Simulation summary

Crystal & Symmetry & Case & Functional & Remark & Density of states within about 0.2 eV of the Fermi level [states/eV per atom] \\
\hline
Cl$_{6}$Cs$_{2}$NaTi & Fm-3m & pressure: 6 GPa & DFT-LDA & doubtful: the average over energy may be far from the value at the Fermi level itself, and can even change the other way & 0.671 \\
HfVAg & P4/nmm & - & r2SCAN-L & - & 1.006 \\